Calculated properties

crystal; system; method; W–F Wiberg BO; minimum tungsten–hydroxide Wiberg bond index; max Wiberg BO for W–hydroxo bonds; smallest Wiberg bond order among the W–OH2 bonds; largest W–water Wiberg bond order
water-solvated [WF(OH)3(H2O)2] complex; distorted octahedron, S = 1; ωB97M-V/SMD//B3LYP-D4 with no outer waters; 0.55; 0.73; 0.83; 0.25; 0.32